Within r²SCAN, Ga5AlAs5Bi in P3m1 (remark: doubtful: the gap is so narrow that the bands may be crossed or inverted) is found to have a theoretical band gap of 0.10 eV.

Within GGA-PBEsol, ε-iron monosilicide in P213 is found to have a volume of 10.7 Å³ per atom.

Mg3Pb5S7Se in R3m was studied in PET-MAD-S 1.6 (machine-learned potential), where its bulk modulus equals 61 GPa.

Within DFT-LDA, In2Ni3Pd3Sb2 in Pmm2 is found to have a density of states within about 0.2 eV of the Fermi level of 0.510 states/eV per atom.

Within GGA-PBEsol, Fe4PtPdNi2 in Pmm2 is found to have an energy of formation of -0.06 eV per atom.

ordered Cd0.5Hg0.5Se in P3m1 (-1% biaxial strain in the (0001) plane) was studied in HSE, where its theoretical band gap equals 0.59 eV.

Within r²SCAN, O4RuSrZn in I4mm is found to have a density of states within about 0.2 eV of the Fermi level of 0.462 states/eV per atom.

Within GGA-PBEsol, GeSi5 in P3m1 (at 2 GPa) is found to have a change in volume of -2.100 %.